DFT results

| Compound | Case | Functional | Remark | Quadrupole coupling C_Q of ¹¹⁵In [MHz] | Field-gradient asymmetry η |
|---|---|---|---|---|---|
| low-density a-InGaZnO<sub>4</sub> model with ρ = 4.75 g·cm⁻³ | In atom (bonded to 5 O; 3.81 Å from the defect) at an O vacancy holding one H (charge -1; as H on metal; the missing O was bonded to 3 In; nearest metals In at 1.6 Å, In at 1.9 Å, In at 2.1 Å, Zn at 3.0 Å and Zn at 3.3 Å) | r2SCAN meta-GGA | such values missed their lab check, which had only other elements; a learned potential made the glass; it may ionize in a larger cell; metals trap two of the electrons, and in HSE06 such forms are almost never as stable as charge +1 | 463 | 0.89 |